Computed values

crystal  space group  case  theory  remark  θD from the mean sound velocity [K]
Pd3Ag2Pb intermetallic  Cmmm  -  DFT-PBEsol  -  250.7
ordered Sn0.125Ge0.75Si0.125  Amm2  -  DFT-PBEsol  -  330.9
Cs4MgCdSi2  C2/m  -  DFT-PBEsol  -  120.6
tantalum niobium molybdenum carbide (TaNb2MoC4)  P1  ordered P1 structure  PET-MAD-S 1.6 (machine-learned potential)  -  571.9
HfCoGa2 intermetallic  Cmcm  -  DFT-PBEsol  -  368.0
SrCa3Ir2Ag2N2  Fmmm  -  hybrid DFT (HSE06)  -  304.6
IrPt intermetallic  I41/amd  -  vdW-DF2  -  277.4
CrCoPt6 intermetallic  P4mm  -  DFT-PBEsol  -  334.0
platinum silver oxide (PtAgO2)  P2/m  -  vdW-DF2  -  254.8
Ga3Al2N3As2  Cm  -  SevenNet-l3i5 (machine-learned potential)  -  354.1
lanthanum chromium hydride (LaCrH6)  R-3m  -  DFT (r2SCAN)  not the ground state  452.0
Hf3Zr2In3 intermetallic  Immm  -  DFT-PBEsol  -  256.2
strontium zirconium lead oxide (Sr2ZrPbO6)  C2/m  -  DFT-PBEsol  -  431.4
TaCu5 intermetallic  C2/m  -  MACE-MPA-0 (machine-learned potential)  -  271.2
ScAgNiGa intermetallic  F-43m  -  PET-OMat-S (machine-learned potential)  -  186.2
Cr2MoVN4  P-6m2  P-6m2 order with 9% unlike pairs  PET-OMat-S (machine-learned potential)  -  873.7
LaHfPO6  P312  lattice parameters set to LaHfSbO6 values  DFT (r2SCAN)  -  377.3
YTaN2O  Ima2  -  MACE-MPA-0 (machine-learned potential)  -  500.6
MgAgCd2Te4  Ama2  -  DFT-PBEsol  -  134.2
ordered Mg0.25Cd0.75Te  P-4m2  -  DFT-PBEsol  -  164.2
RbAuTeSe2  C2/c  lattice parameters set to CsAuTeSe2 values  DFT (r2SCAN)  -  88.27
BAl4AsSb4  Imm2  -  PET-OMAD-S (machine-learned potential)  -  294.6
lanthanum thallium telluride (LaTlTe2)  R-3m  -  DFT-PBEsol  -  161.7
Ta2V intermetallic  I4/mmm  -  hybrid DFT (HSE06)  -  246.1
In6PAs2Sb3  P1  -  PET-MAD-S 1.6 (machine-learned potential)  -  215.6
Ag3Cd2PO6  C2/m  -  DFT-PBEsol  -  304.6
Ba4Au2SbP  P2/m  lattice parameters set to Ba4Au2AsP values  DFT (r2SCAN)  -  153.5
manganese molybdenum phosphide (MnMoP2)  P63/mmc  -  DFT-PBEsol  -  618.5
MoCu2 intermetallic  I4/mmm  -  DFT (r2SCAN)  -  381.1
La4PTe3  I4/mmm  -  PET-OMat-S (machine-learned potential)  -  205.5
Pb5SSe2Te2  R-3m  R-3m configuration, 43% heteroatomic pairs  MACE-MPA-0 (machine-learned potential)  -  174.4
yttrium cadmium silicide (Y2Cd3Si2)  C2/m  lattice parameters set to Y2Al3Si2 values  DFT-PBEsol  -  361.0